S substitutional for Si at the C11b MoSi2 (211) twin boundary, substituting for Si 2.0 Å from the boundary plane, one solute atom per 0.85 nm² by DFT (r2SCAN) (remark: not checked against measurements) => energy of the segregated solute minus that of the solute on a substitutional site in bulk MoSi2 0.01 eV